First-principles data

| compound | system | functional | remark | result |
|---|---|---|---|---|
| bare (0001) β-Si3N4 | C atom (in C3H7O; bonded to 3 H and C; C-C 1.51 Å) of reacted iPrOH (split into C3H7O (on Si) and H (on N)), adsorbate coverage of 0.67 per nm² | PBEsol ΔSCF on r2SCAN+rVV10 geometries | not checked against measurements; the surface is metastable, as it has a lower form; other products may be lower | core-level C 1s binding-energy shift (relative to C bonded to 3 H and C in gaseous iPrOH, a mean over 2 such atoms) -1.19 eV |
| clean (001)-oriented monoclinic HfO2 surface | C atom (bonded to 3 H and Al; one of 2 alike) of intact adsorbed AlMe2Cl, adsorbate coverage of 0.95 per nm² | r2SCAN ΔSCF on r2SCAN+rVV10 geometries | not checked against measurements; the surface is metastable, as it has a lower form; a bond of the surface opens | core-level C 1s binding-energy shift (relative to C bonded to 3 H and Al in gaseous AlMe2Cl) -1.56 eV; initial-state part of the C 1s shift (relative to C bonded to 3 H and Al in gaseous AlMe2Cl) -0.59 eV; final-state (screening) part of the C 1s shift (relative to C bonded to 3 H and Al in gaseous AlMe2Cl) -0.97 eV |
| α-cristobalite SiO2 (101) with silanol number αOH = 4.9 nm⁻² (single silanols) | C atom (in C5H7CuO2; bonded to 3 H and C; one of 2 alike) of the adsorbed product of the step O-H* + Cu(acac)2 → O-Cu(acac)* + Hacac, adsorbate coverage of 0.61 per nm² | HSE06 ΔSCF on r2SCAN+rVV10 geometries | not checked against measurements; the product may have lower forms | core-level C 1s binding-energy shift (relative to C bonded to 4 H in gaseous CH4) 0.09 eV |
| SiO2/4H-SiC stack with (0001) and (000-1) interfaces | C atom (bonded to 4 Si at 1.87 to 2.01 Å; 2.9 Å from the defect's centre; 1.5 Å into the 4H-SiC from the interface at the Si face (0001) of 4H-SiC) at a C vacancy (charge 0; 3.8 Å into the 4H-SiC from the interface at the Si face (0001) of 4H-SiC) in a stack | HSE06 ΔSCF | atoms' shifts narrowly missed their lab check; one small model of the interface | core-level C 1s binding-energy shift (relative to the same atom without the defect) 0.16 eV |
| hydroxylated (-111) face of monoclinic-phase ZrO2 bearing 4.5 bridging OH groups per square nanometer | C atom (in C4H13N2OZr; bonded to 3 H and N; one of 4 alike) of the adsorbed product of the step O-Zr(NMe2)3* + H2O → O-Zr(NMe2)2(OH)* + HNMe2 (earlier: Zr(NMe2)4 binds at O-H and loses NMe2 as HNMe2), adsorbate coverage of 0.75 per nm² | HSE06 ΔSCF on r2SCAN+rVV10 geometries | not checked against measurements; the product may have lower forms | core-level C 1s binding-energy shift (relative to C bonded to 3 H and N in gaseous Zr(NMe2)4, a mean over 8 such atoms) -0.81 eV |
| amorphous Al2O3 bearing 7.2 OH groups per square nanometer | C atom (bonded to 2 H and 2 C; C-C 1.53 to 1.54 Å) of intact adsorbed BuPO3H2, adsorbate coverage of 0.45 per nm² | HSE06 ΔSCF on r2SCAN+rVV10 geometries | not checked against measurements; one small patch, and a learned potential made the glass; the surface is metastable, as it has a lower form | core-level C 1s binding-energy shift (relative to C bonded to 2 H and 2 C in gaseous BuPO3H2, 1.52 and 1.53 Å from its heavy neighbours) -0.21 eV |
| bare anatase-phase TiO2 (101) substrate | C atom (bonded to 2 H, O and C) of intact adsorbed EtOH, adsorbate coverage of 0.86 per nm² | PBEsol ΔSCF on r2SCAN+rVV10 geometries | not checked against measurements | core-level C 1s binding-energy shift (relative to C bonded to 2 H, O and C in gaseous EtOH) -0.28 eV |
| clean (100) surface of germanium with p(2×2) ordering of buckled dimers | C atom (in C2H6In; bonded to 3 H and In; one of 2 alike) of the adsorbed product of the step InMe3 → InMe2* + Me*, adsorbate coverage of 0.78 per nm² | HSE06 ΔSCF on r2SCAN+rVV10 geometries | not checked against measurements; the product may have lower forms | core-level C 1s binding-energy shift (relative to C bonded to 3 H and In in gaseous InMe3) -1.50 eV |
| clean C54 TiSi2(001) surface | C atom (bonded to 2 H, N and C; one of 4 alike) of intact adsorbed Hf(NEtMe)4, adsorbate coverage of 0.64 per nm² | RPBE ΔSCF on r2SCAN+rVV10 geometries | not checked against measurements; the thin slab distorts; the surface is metastable, as it has a lower form; the hole is probably overscreened in this small cell; a charge-transfer final state, so the main line may lie higher | core-level C 1s binding-energy shift (relative to C bonded to 2 H, N and C in gaseous Hf(NEtMe)4, after adding the adsorbate-free surface's work function) -0.47 eV |
| clean GaAs(110) surface | C atom (bonded to H and 2 C; one of 5 alike) of intact adsorbed aniline, adsorbate coverage of 0.74 per nm² | HSE06 ΔSCF on r2SCAN+rVV10 geometries | not checked against measurements; less sure, as electrons probably drifted into a level that the hole pulls down | core-level C 1s binding-energy shift (relative to C bonded to H and 2 C in gaseous aniline, a mean over 5 such atoms) 0.00 eV |
| Ru(0001), with a quarter layer of O in hcp hollows (2×2) | C atom (in C8H13Pt; bonded to H, 2 C and Pt; one of 4 alike) of the adsorbed product of the step Pt(MeCp)Me3 → Pt(MeCp)Me2* + Me*, coverage 0.99 per nm² | RPBE ΔSCF on r2SCAN+rVV10 geometries | not checked against measurements; the product may have lower forms | core-level C 1s binding-energy shift (relative to C bonded to H, 2 C and Pt in gaseous Pt(MeCp)Me3, C-C 1.43 Å, C-Pt 2.33 Å, after adding the adsorbate-free surface's work function) -0.48 eV |
| clean W(110) | C atom (bonded to H, 2 C and Ru; one of 4 alike) of intact adsorbed RuCp2, adsorbate coverage of 0.88 per nm² | r2SCAN ΔSCF on r2SCAN+rVV10 geometries | not checked against measurements; partly dissociated, with a bond stretched by over 18% | core-level C 1s binding-energy shift (relative to C bonded to H, 2 C and Ru in gaseous RuCp2, after adding the adsorbate-free surface's work function) -0.68 eV; initial-state part of the C 1s shift (relative to C bonded to H, 2 C and Ru in gaseous RuCp2, after adding the adsorbate-free surface's work function) 1.57 eV; final-state (screening) part of the C 1s shift (relative to C bonded to H, 2 C and Ru in gaseous RuCp2, after adding the adsorbate-free surface's work function) -2.25 eV |
| p(2×1)-O/Mo(110) (0.5 ML, threefold hollow) | C atom (in C3H9Si; bonded to 3 H and Si; one of 3 alike) of the adsorbed product of the step SiMe3(NMe2) → SiMe3* + NMe2*, adsorbate coverage of 0.89 per nm² | PBEsol ΔSCF on r2SCAN+rVV10 geometries | not checked against measurements; the product may have lower forms; the hole is probably overscreened in this small cell | core-level C 1s binding-energy shift (relative to C bonded to 3 H and Si in gaseous SiMe3(NMe2), after adding the adsorbate-free surface's work function) -0.22 eV |
| bare bixbyite In2O3(111) | C atom (bonded to 3 H and C) of intact adsorbed acetic acid, coverage 0.56 per nm² | PBEsol ΔSCF on r2SCAN+rVV10 geometries | not checked against measurements; at best metastable, as a reacted form is lower | core-level C 1s binding-energy shift (relative to C bonded to 3 H and C in gaseous AcOH) -2.36 eV |
| clean Rh(111) | C atom (bonded to 3 H and Si; one of 3 alike) of intact adsorbed SiMe3(OH), adsorbate coverage of 1.01 per nm² | RPBE ΔSCF on r2SCAN+rVV10 geometries | not checked against measurements | core-level C 1s binding-energy shift (relative to C bonded to 3 H and Si in gaseous SiMe3(OH), after adding the adsorbate-free surface's work function) -0.91 eV |
| clean Cu(111) | C atom (in a molecule with no bond to the surface; bonded to 3 H and C) of intact adsorbed Si(nPr)Cl3, adsorbate coverage of 1.14 per nm² | PBEsol ΔSCF on r2SCAN+rVV10 geometries | not checked against measurements; at best metastable, as a reacted form is lower | core-level C 1s binding-energy shift (relative to C bonded to 3 H and C in gaseous Si(nPr)Cl3, after adding the adsorbate-free surface's work function) -1.49 eV |
| clean (100) surface of silicon with p(2×2) ordering of buckled dimers | C atom (bonded to H and 2 C; one of 3 alike) of intact adsorbed pyridine, adsorbate coverage of 0.85 per nm² | PBEsol ΔSCF on r2SCAN+rVV10 geometries | not checked against measurements; less sure, as electrons probably drifted into a level that the hole pulls down | core-level C 1s binding-energy shift (relative to C bonded to H and 2 C in gaseous pyridine, a mean over 3 such atoms) -0.47 eV |
| clean GaN(10-10) surface | C atom (bonded to O and Co, and to N of the surface) of intact adsorbed CoCp(CO)2, adsorbate coverage of 1.01 per nm² | PBEsol ΔSCF on r2SCAN+rVV10 geometries | not checked against measurements; less sure, as electrons probably drifted into a level that the hole pulls down | core-level C 1s binding-energy shift (relative to C bonded to O and Co in gaseous CoCp(CO)2) -0.89 eV |